Computed values

When a Ga atom (bonded to 4 O; 3.93 Å from the defect) at an O vacancy holding one H (charge -1; as H on metal; the missing O was bonded to 1 Ga and 2 Zn; nearest metals Ga at 1.8 Å, Zn at 2.3 Å, Zn at 2.7 Å, In at 3.1 Å and Ga at 3.8 Å) in low-density amorphous structure of InGaZnO₄ at 4.75 grams per cubic centimetre is calculated with HSE06 on r2SCAN geometries (remark: such values missed their lab check; a learned potential made the glass; metals trap two of the electrons, and in HSE06 such forms are almost never as stable as charge +1), the ⁷¹Ga QCC (C_Q) is -9.4 MHz.